Formula, Space group, Method, Formation energy [eV/atom]
orthorhombic Al₃Cu₂NiScY₂, "Amm2, orthorhombic", GGA-PBEsol, -0.52
monoclinic ordered Hf₀.₅Ti₀.₅MoN, "Pm, monoclinic", r²SCAN, -0.94